HSE06//r2SCAN+rVV10 run on initially bare amorphous HfO2, after adsorbing 15.1 HCl per nm², removal of one surface atom as HfCl4(g), 1.20 nm² cell (remark: not checked against measurements; a rebuilt layer, which a real surface needn't reach; an upper bound; one patch of a glass that a learned potential made) finished: lowest-energy removal cost among the sites examined, any ligands taken off the surface = 0.60 eV
r2SCAN+rVV10 run on short-circuited TiN(111)/wz-Al0.67Sc0.33N(0001)/TiN(111) heterostructure with each electrode terminated by its N plane, 8 cation planes thick, ordered alloy with zigzag chains of the rarer cation, rock-salt TiN strained to fit the film, abrupt single-domain model, at the interface that the polarization points toward (remark: not checked against measurements; the electrode is strained by up to 5.6%) finished: film–electrode spacing, measured from the outermost cations to the first electrode plane = 1.95 angstrom, buckling of the first electrode layer = 0.04 angstrom, areal charge density σ of the nearer electrode half from Bader analysis = -5.64 e/nm², mean Bader charge on the outermost nitrogen atoms of the film = -2.19 e, furthest extent of the film's nitrogen beyond its last cation layer towards the electrode = -0.55 angstrom
DD-PBE0 on HSE06 geometries run on 4H-carborundum, nitrogen-oxygen pair (NC–OC), 4H polytype, charge 0, spin 1/2, on the hexagonal site of C and the quasi-cubic site of C, about Cs symmetry, nucleus: N with 3 Si at 1.78 to 1.79 Å, part of the defect, 2.73 Å from the atom with the most spin (remark: this charge is never the stable one) finished: ¹⁴N isotropic hyperfine coupling constant = 33.7 MHz, dipolar hyperfine coupling T of ¹⁴N (A∥ = A_iso + 2T) = 2.69 MHz, ¹⁴N nuclear quadrupole coupling constant = -2.05 MHz, N↑ − N↓ in the atom's Voronoi cell = 0.076 electrons
r2SCAN ΔSCF run on cubic Y2O3 (space group Ia-3), vacancy of Y next to interstitial H, charge -2, on the Y site with 6 O at 2.25 to 2.33 Å, atom: O with 1 H at 0.98 Å and 3 Y at 2.33 to 2.42 Å, 1.0 Å from the defect (remark: such values missed their lab check) finished: change in oxygen 1s binding energy from its perfect-crystal value = 1.53 eV, O 1s BE shift due to initial-state effects, relative to the perfect lattice = 0.64 eV, final-state relaxation contribution to the O 1s BE shift from the perfect-lattice value = 0.89 eV